{"formula": "hexagonal WO3", "sg": "P6/mmm", "case": "Mn substituting for W, 16.7% Mn", "xc": "r2SCAN+rVV10", "remark": "doubtful: the moment doesn't fit the electron count, so bands are partly filled on this k-mesh", "total spin moment per cell [μ_B]": 1.444, "highest spin moment of any atom [μ_B]": 2.242}
{"formula": "SrCaTi2O6", "sg": "I-42m, no. 121", "case": "(100) facet, 10.8 Å film", "xc": "r²SCAN", "calculated lowest direct band-gap energy E_dir [eV]": 2.981}
{"formula": "Sc6Al2O", "sg": "Fm-3m", "xc": "GGA-PBEsol", "average DOS within approximately ±0.2 eV of the Fermi level [states/eV per atom]": 0.943, "shear modulus (VRH average) [GPa]": 53.04, "Young's modulus (Voigt–Reuss–Hill average) [GPa]": 131.5, "C11 [GPa]": 135.7, "C12 [GPa]": 58.64, "C44 [GPa]": 65.72}
{"formula": "W2RuCuAl4", "sg": "Pmm2, no. 25", "xc": "LDA", "average DOS within approximately ±0.4 eV of the Fermi level [states/eV per atom]": 0.541}